ErOH (space group F-43m) was studied in HSEsol, where its magnetic moment equals 1.00 μB per atom. Within B1WC, MgMnW2O8 (space group P2) (spins up-up-down) is found to have a magnetic moment of 0.14 μB per atom. WCrNi6 (space group #25) was studied in hybrid DFT (HSE06), where its magnetic moment equals 0.00 μB per atom. CoRu2Fe (space group #123) was studied in DFT (PBEsol) (remark: doubtful), where its magnetic moment equals 0.05 μB per atom. Ni2Cu3 (space group #71) (+2% (100) biaxial strain) was studied in DFT (PBEsol), where its magnetic moment equals 0.05 μB per atom. FePt3Ni12 (space group #123) (under 8 GPa pressure) was studied in DFT (r2SCAN), where its magnetic moment equals 0.81 μB per atom. Within DFT (r2SCAN), CuNiO2 (space group #15) is found to have a magnetic moment of 0.25 μB per atom. Within DFT (LDA), RbMnP (space group #129) is found to have a magnetic moment of 0.00 μB per atom. TaRuCoCu (space group #47) was studied in HISS, where its magnetic moment equals 0.37 μB per atom. Within DFT (r2SCAN), Pt2NiAgCo8 (space group #10) (under uniaxial strain of +2% in the [010] direction) is found to have a magnetic moment of 1.41 μB per atom. Fe3Pt12Al (space group #123) (+1.5% (001) biaxial strain) was studied in HISS, where its magnetic moment equals 0.49 μB per atom. Within DFT (PBEsol), VFe2Ge (space group #139) is found to have a magnetic moment of 0.21 μB per atom. Within M06-SX, Cs2MoI6 (space group #164) is found to have a magnetic moment of 0.22 μB per atom. CoPt4 (space group #139) (-0.8% (001) biaxial strain) was studied in DFT (PBEsol), where its magnetic moment equals 0.55 μB per atom. Within DFT (r2SCAN), Ir3PtMn (space group #160) (under 2.5 GPa pressure) is found to have a magnetic moment of 0.65 μB per atom. TiMn2B4 (space group #71) was studied in MS-PBEl, where its magnetic moment equals 0.62 μB per atom. Within OFR2, MnCo2Pb (space group #225) is found to have a magnetic moment of 1.29 μB per atom. Co4Pt5Cu (space group #123) (+3% equibiaxial strain in (001), other strain components zero) was studied in DFT (LDA), where its magnetic moment equals 0.94 μB per atom. Within TASK, CaCoF5 (space group C2/m) is found to have a magnetic moment of 0.00 μB per atom. Within DFT (PBEsol), CeCoSi (space group P4/nmm) (-0.75% uniaxial strain along [001]) is found to have a magnetic moment of 0.40 μB per atom. Within DFT (r2SCAN), Ni8AgAu3 (space group #187) (using the Ni8AgIn3 cell parameters) is found to have a magnetic moment of 0.45 μB per atom. Within DFT (r2SCAN), Ca2YFe3O8 (space group P4/mmm) is found to have a magnetic moment of 1.02 μB per atom. Within HSE12s, Rh4CoSi2 (space group R-3m) (spins parallel) is found to have a magnetic moment of 0.42 μB per atom. Within DFT (PBEsol), MoAu5 (space group P2/m) is found to have a magnetic moment of 0.00 μB per atom.